initially bare Al(111), then modified (added Cl: 10.9 per nm²), recoil ejection of AlCl from the surface, kick along the outward normal to the group fragment of 1 Al and 1 Cl as a whole with ligands that it shared with its neighbours, which has 7 Al-Al and 1 Cl-Al bonds to the surface and whose Al lies 5.66 Å below the highest atom, 0.83 nm² cell at 0 K | r2SCAN (remark: this method missed its lab check on differences between elements' cohesive energies) | frozen-atom removal energy (to take neutral fragment of 1 Al and 1 Cl far away with every atom frozen): 2.52 eV
S-covered Mo(211) at a coverage of 8.3 S atoms/nm², starting from the clean surface, reaction S(g) → S(surface), 0.97 nm² slab cell | r2SCAN+rVV10 (remark: this method missed its lab check; a rebuilt layer, which a real surface needn't reach; r2SCAN+rVV10's magnetism here may be an artefact) | average reaction energy from zero to this coverage: -5.92 eV
a 2-atom Nb cluster on Co(0001), lowest flat-lying form | RPBE | minimum Nb–Nb distance within the cluster: 3.07 Å | nearest-neighbor distance to a surface Co atom: 2.23 Å | net Bader charge of the cluster: 1.20 e | net spin magnetization of the cluster by Hirshfeld partitioning: 1.2 Bohr magnetons | E_adh, frozen free-cluster reference (positive = bound): 8.64 eV
amorphous In-Ga-Zn oxide (In:Ga:Zn = 1:1:2), Zn atom (bonded to 4 O at 1.88 to 2.07 Å), defect-free, quenched sample 7 | LAK on r2SCAN geometries (remark: such values missed their lab check; a learned potential made the glass) | zinc-67 quadrupolar coupling C_Q: 21.7 MHz
Ir (Fm-3m), crystal surface cut parallel to the (7 5 -1) plane, miscut from (110), without reconstruction | LDA on rescaled PBEsol geometries (remark: not checked against measurements) | vacuum work function: 5.3 eV
beta-Ga2O3 (C2/m), H–Li complex (H(i)–Li(Ga)), charge 0, spin 1/2, on the Ga site with 4 O at a mean 1.84 Å, about C1 symmetry, nucleus: Ga with 4 O at 1.82 to 1.86 Å, 3.3 Å from the atom with the most spin | r2SCAN on HSE06 geometries (remark: the isotropic part lacks core polarization; in a test radical the isotropic part was over 25% off the all-electron value) | isotropic hyperfine parameter a(⁶⁹Ga): -22.1 MHz | ⁶⁹Ga anisotropic hyperfine parameter b (A∥ = a + 2b): 0.62 MHz
non-crystalline In-Ga oxide of metal composition In:Ga = 3:1, In atom (neighbours O at 2.08, 2.13, 2.14 and 2.16 Å; H at 1.85 Å; nearest metal In at 3.26 Å; 1.85 Å from the defect) at an O vacancy holding one H (charge +1; as H on metal; the missing O was bonded to 4 In; nearest metals In at 1.9 Å, In at 2.3 Å, In at 2.6 Å, In at 2.8 Å and In at 3.3 Å) | LAK on r2SCAN geometries (remark: such values missed their lab check, which had only other elements; a learned potential made the glass) | nuclear quadrupole interaction constant C_Q(¹¹⁵In): 204 MHz | electric-field-gradient (EFG) asymmetry η: 0.60
atomic Pt on a single PtSe2 sheet (1T polytype, isolated adatom) | transition-state theory on HSE06//r2SCAN+rVV10 with r2SCAN+rVV10's prefactor (remark: the same calculation in r2SCAN+rVV10 missed its lab check on barriers; only a scale, as the barrier is under 3 kT) | hop frequency per pathway in the easiest direction at 100 °C: 7e+10 s⁻¹ | hop frequency per pathway in the easiest direction at 250 °C: 1.6e+11 s⁻¹ | hop frequency per pathway in the easiest direction at 400 °C: 2.6e+11 s⁻¹
Ru monomer at an A step (square microfacet) on Zn(0001) | PBEsol (remark: the same calculation in r2SCAN+rVV10 missed its lab check on metal adatoms; the adatom is metastable, as it's lower once it enters or rearranges the surface; the adatom is partly embedded, or the surface buckles under it; probably depends on the cell's size) | ΔE_ads at the bottom of the step, from the free atom (negative for exothermic adsorption): -6.029 eV
clean (0001) surface of ruthenium, band of the symmetric C-H stretch of CH3 bonded to Si (one mode per cell) at the reacting site after the step SiMe3* → SiMe2* + Me* (earlier: SiMe3(NMe2) dissociates at its bond to NMe2), 1.0 nm² per periodic cell | PBEsol (remark: such values missed their lab check in r2SCAN+rVV10; the product may have lower forms) | ν̃_harm: 2942 cm^-1
HCl* on NiSi2(111) (Si-terminated) with 15.6 Ni per nm² pre-adsorbed, slab cell with a surface area of 1.15 nm² | rev-vdW-DF2 | nearest surface Ni distance from adsorbate Cl: 2.39 Å | d_Cl–H of the adsorbed species: 1.30 Å
baddeleyite-type HfO2, interstitial Rh, charge +2, spin 1/2, about Ci symmetry, nucleus: O with 1 Rh at 2.01 Å and 3 Hf at 2.16 to 2.19 Å, 2.01 Å from the atom with the most spin, mean of 2 alike | r2SCAN on HSE06 geometries (remark: in a test radical the isotropic part was over 25% off the all-electron value) | Fermi contact hyperfine coupling a_iso of ¹⁷O: -2.48 MHz | anisotropic part b of the ¹⁷O hyperfine interaction (A∥ = a_iso + 2b): -0.71 MHz
non-crystalline In-Zn oxide of metal composition In:Zn = 1:5, H atom (neighbours Zn at 1.76 Å (which has 3 O), Zn at 1.78 Å (3 O), Zn at 1.97 Å (3 O); nearest O at 2.75 and 2.84 Å) at an O vacancy holding one H (charge +1; as H on metal; the missing O was bonded to 4 Zn; nearest metals Zn at 1.9 Å, Zn at 2.0 Å, Zn at 2.0 Å, Zn at 2.6 Å and In at 3.0 Å) | LAK on r2SCAN geometries (remark: such values missed their lab check, which had only other elements; a learned potential made the glass) | ²H quadrupolar coupling constant (C_Q): 0.037 MHz | electric-field-gradient (EFG) asymmetry η: 0.55
hydroxylated α-Al2O3(0001) with 15.3 bridging OH per nm², reaction O-ZrCl3* + H2O → O-ZrCl2(OH)* + HCl (co-reactant's ligand exchange; following O-H* + ZrCl4 → O-ZrCl3* + HCl; the grafted Zr is bonded to one O and two OH of the surface), A_cell = 1.37 nm² | r2SCAN+rVV10 | change in outward dipole moment per cell from the pre-reaction to the post-reaction surface (any gaseous product removed): 0.34 e Å
zinc-blende AlAs (F-43m), vacancy of As next to interstitial H, charge +2, C3v symmetry | r2SCAN | bond length r(H–Al) at the defect centre (64-site cell, one-point Brillouin-zone sampling): 1.661 Å | net spin magnetic moment: 0 Bohr magnetons
amorphous SiO2 slab with 2.1 –OSiMe3/nm² and 2.1 OH/nm² on its surface, surface Si atom (bonded to O and 2 C, and to O of the adsorbate; 1.2 Å below the adsorbate-free surface's top heavy atom) beside reacted CF3COOH (turned into C3H4F3O2 (with CH3 from the slab, on Si)), coverage 0.69 × 10¹⁴ cm⁻² | HSE06 ΔSCF on r2SCAN+rVV10 geometries (remark: its lab check passed, but had no case like this; one small patch, and a learned potential made the glass; the surface is metastable, as it has a lower form; other products may be lower) | BE(Si 2p3/2) relative to E_vac of the surface prior to adsorption (single-line experimental calibration): 106.42 eV | Si 2p3/2 chemical shift referenced to the substrate's own Si 2p3/2 line: -2.01 eV
substitutional Be on the Ta site in amorphous Cu50Ta50, arithmetic mean over sites | PBEsol on r2SCAN geometries (remark: the same calculation in r2SCAN missed its lab check; a learned potential made the glass; only 2 sites gave a value; sites were chosen for an easy hop of the host's atom) | difference in vacancy-mediated diffusion activation energy from Ta self-diffusion, taken as barrier difference less vacancy binding energy: 0.28 eV
an O vacancy with added N near the interface of amorphous Al2O3 on bixbyite In2O3(001), 4.7 Å into the bixbyite In2O3 from interface 1 | HISS (remark: one site in one model; a metastable level in HSE06; the defect moves or rebonds away from this site; includes a wider rearrangement of the stack; the same calculation in HSE06 missed its lab check) | (+4/+3) charge-transition level measured from the valence-band top of bixbyite In2O3: 2.16 eV
N3Nb4 (I4/mmm), interstitial vanadium | optB86b-vdW on r2SCAN geometries (remark: not checked against measurements) | solution energy of V relative to bulk V: 4.93 eV
m-O2Zr, Ga–Cl complex (Ga(Zr)–Cl(O)), charge -1, spin 1/2, on the O site with 3 Zr at a mean 2.09 Å, about C1 symmetry, nucleus: Zr with 7 O at 2.05 to 2.30 Å, 5.64 Å from the atom with the most spin | HSE06 (remark: hardly checked against measurements for such a metal; this charge is never the stable one; much of the isotropic part may be the PAW potential's error; the isotropic part is numerically unsure by about 3 MHz; the orbital term is left out, and may be large; the isotropic part lacks core polarization) | smallest-magnitude principal value of the ⁹¹Zr hyperfine tensor: -5.57 MHz | intermediate-magnitude principal value of the ⁹¹Zr hyperfine tensor: -6.54 MHz | ⁹¹Zr principal hyperfine coupling constant of largest magnitude: -6.95 MHz
gaseous SbMe2(NHtBu), name: (tert-butylamido)dimethylantimony | binary-encounter-Bethe (BEB) theory on G0W0 levels//ωB97X-D3(BJ) (remark: not checked against measurements) | Maxwell-averaged electron ionisation rate coefficient ⟨σv⟩ at Te = 2 eV: 9e-16 m³/s | Maxwell-averaged electron ionisation rate coefficient ⟨σv⟩ at Te = 3 eV: 6.4e-15 m³/s | Maxwell-averaged electron ionisation rate coefficient ⟨σv⟩ at Te = 5 eV: 3.9e-14 m³/s | Maxwell-averaged electron ionisation rate coefficient ⟨σv⟩ at Te = 10 eV: 1.9e-13 m³/s
diamond cubic Si (Fd-3m), Se–Pt complex (Se(Si)–Pt(Si)), overall spin moment 0 μB when the defect charge is +2, 1 μB when it is +1 | HISS | ΔQ in the one-dimensional configuration coordinate diagram (+2/+1): 1.69 amu^½ Å | largest atom displacement on changing charge state, +2/+1: 0.10 Å
O occupying one C site near the interface between (11-20)-oriented 4H-SiC and its SiO2 overlayer, d = 2.5 Å into 4H-SiC from interface 1 | HSE06 (remark: one site in one model; shallow levels aren't counted) | lowest-formation-energy charge state with the Fermi level at the valence band edge of 4H-SiC: 1 e | equilibrium charge state at EF = EC in 4H-SiC: 0.00 e
planar-constrained hexagonal h-AlN with 16.7% of the cations replaced by Zn and 16.7% by Ti, lattice-matched in plane to wurtzite (0001), biaxially strained by +2%, one SQS supercell (Al32Zn8Ti8N48) | r2SCAN+rVV10 | cell volume normalized per cation site: 19.86 Å^3 | axial ratio c/a: 1.365 | mean biaxial stress (tension positive): -16.5 GPa
diffusion of the pair of substitutional C and a vacancy on Si sites in bulk C54 TiSi2 | r2SCAN (remark: this method missed its lab check) | activation energy for migration: 1.34 eV
oxygen vacancy in amorphous Sn–Zn–O (Sn:Zn = 1:1), averaged across sites | HSE06 (relaxed in HSE06) (remark: a learned potential made the glass; not checked against measurements; the RPA puts such levels lower in energy; some of its traps are shallow in r2SCAN, and may ionise in a larger cell) | Ec − ε(2+/0): 0.06 eV | CTL (+2/0) depth from the CBM, including any downhill hop at each charge: -0.19 eV | E_CBM − E(+2/0) with both charge states at the same site: 0.21 eV
amorphous phase of In-Ga-Zn-O with 2:1:2 cation stoichiometry, O atom (bonded to 3 In and 1 Zn; 3.46 Å from the defect) at interstitial H (charge -1; as a hydroxyl; nearest metals Zn at 2.4 Å, Zn at 2.5 Å, In at 2.7 Å, In at 2.9 Å and In at 3.0 Å) | HSE06 on r2SCAN geometries (remark: such values missed their lab check; a learned potential made the glass; it may ionize in a larger cell; metals trap two of the electrons, and in HSE06 such forms are almost never as stable as charge +1; includes a lasting rearrangement of the glass; the sign means little, as η is near 1) | C_Q(¹⁷O): -2.96 MHz
amorphous InGaZnO4 with 6.9 OH per nm², adsorbed product of the step O-InCl2* + H2O → O-InCl(OH)* + HCl (earlier: InCl3 monomer binds at O-H and loses Cl as HCl), coverage 0.86 per nm² | r2SCAN on r2SCAN+rVV10 geometries (remark: one small patch, and a learned potential made the glass; the surface is metastable, as it has a lower form; the product may have lower forms) | change in vacuum level on adsorption (after minus before): 0.57 eV
amorphous phase of In-Ga-Zn-O with 3:1:1 cation stoichiometry, In atom (bonded to 6 O at 2.07 to 2.64 Å), sample 8, generated by quenching, no defect introduced | r2SCAN with semicore states (remark: such values missed their lab check, which had only other elements; a learned potential made the glass) | nuclear quadrupole interaction constant C_Q(¹¹⁵In): 241 MHz
AlN(10-10) with all Al on-top sites singly occupied by NH2 and all N on-top sites by H, band of the Al-N stretch of NH2 bonded to Al (mixed with the motion of the slab's own bonds; the lower in wavenumber of 2 such; 5 modes per cell) at the reacting site before the step N-H* + MoO2Cl2 → N-MoO2Cl* + HCl, 0.9 nm² per periodic cell | r2SCAN+rVV10 | harmonic wavenumber of the lowest mode in the band: 708 cm^-1 | harmonic wave number of the uppermost mode in the band: 722 cm^-1
Pd at the coincidence interface between Ru(0001) and β-Si3N4(0001), areal solute density 1/1.58 nm⁻², commensurate 25:3 surface cells, θ = 30°, ε(Si3N4) = 2.6%, 2.6% | r2SCAN (remark: not checked against measurements; an idealized interface, with no sites tried inside the Si3N4; the fracture surfaces are metastable; includes a transfer of charge that parted faces wouldn't have) | E_seg^FS, solute from a bulk substitutional site in Ru to the Si3N4 fracture surface (negative = binding): -0.34 eV
the reaction Al(N(CH3)2)Cl2* → Al(N(CH3)2)Cl* + Cl* on Al/Cu-terminated η2-CuAl(001) (axes b < c < a) | rev-vdW-DF2 (remark: this method missed its lab check) | intrinsic activation energy of the surface step, from the adsorbed reactant: 0.41 eV | transition-state energy referenced to the vapor-phase reactant: -2.24 eV